DFT results

CuF<sub>12</sub>Os<sub>2</sub> (P-1, triclinic); r²SCAN+rVV10; cohesive energy with spin-orbit coupling 4.06 eV/atom